[r2SCAN meta-GGA] NbSi₆W₂ [#139], (110) slab, t_film = 6.8 Å: density of states N(E) averaged over approximately EF ± 0.2 eV = 0.617 states/eV per atom